K2PdSe2 (Cmc21) by WC (remark: doubtful: it includes the strain energy of another functional's geometry) => formation energy per atom -0.88 eV per atom